Computed values

Calculations on La2Sc2In2O [I4/mmm] with SevenNet-l3i5 (machine-learned potential) yield a bulk elastic modulus of 64 GPa.
Calculations on trigonal LaPtSbO₆ [P3̄1m] with SevenNet-0 (machine-learned potential) yield a bulk elastic modulus of 107 GPa.
With PET-OMat-S (machine-learned potential), we obtain for Ce3FeIn [Pm-3m] a bulk elastic modulus of 57 GPa.
With MACE-MPA-0 (machine-learned potential), we obtain for cubic MgMnIrPt [F4̄3m] (remark: not the ground state) a bulk elastic modulus of 169 GPa.
With PBEsol, we obtain for cubic VMnFeIn [F4̄3m] (remark: doubtful) a bulk elastic modulus of 197 GPa.
Calculations on tetragonal Ru₂NiPtSi₂ [P4/mmm] with r2SCAN yield a bulk elastic modulus of 241 GPa.
With SevenNet-l3i5 (machine-learned potential), we obtain for orthorhombic In₅GaN₃Sb₃ [Pmm2] a bulk elastic modulus of 55 GPa.
With PBEsol, we obtain for Mg2ScBiO6 [R3] a bulk elastic modulus of 147 GPa.